We ran PBE on a neutral In interstitial in In5P2As3 (Imm2) (30-atom cell) and found that its largest shift of a host atom is 0.347 Å.

When a freestanding sheet of Sb2Se2Te (R3m) (1 ML) is calculated with PBE+D3(BJ) (remark: doubtful), the electron affinity is 4.15 eV.